DFT results

Ti$_5$As$_3$ (space group P6$_3$/mcm), neutral Ti vacancy defect (5-fold site), 32-atom host supercell / r²SCAN / average nearest-neighbor outward relaxation at the defect site: -0.058 angstrom / largest displacement magnitude among host-lattice atoms: 0.155 angstrom
Ti$_2$TaMo$_3$ (space group P3m1), (11-20) face, 9.1 Å thick / HSE (remark: doubtful: it includes the strain energy of another functional's geometry) / surface energy γ: 2.59 J m⁻²